Calculated properties

r2SCAN predicts that YGe₃ in No. 166 has a bulk modulus K of 55 GPa.

r2SCAN predicts that Tc₂Mo₂C₃ in No. 187 has a formation energy of -0.11 eV per atom.